MoSi2 (I4/mmm), freestanding 2.27 nm thick membrane with (110) surface orientation, made, 10-layer slab at 300 K, current in the [1-1-1] direction, from site projections within atomic spheres; r2SCAN meta-GGA; relative contribution of atomic layer 1 from the top (molybdenum and silicon) to the ballistic conductance: 29.8 %; relative contribution of atomic layer 2 from the top (molybdenum and silicon) to the ballistic conductance: 6.2 %; relative contribution of atomic layer 3 from the top (molybdenum and silicon) to the ballistic conductance: 5.3 %; relative contribution of atomic layer 4 from the top (molybdenum and silicon) to the ballistic conductance: 4.6 %; relative contribution of atomic layer 5 from the top (molybdenum and silicon) to the ballistic conductance: 4.1 %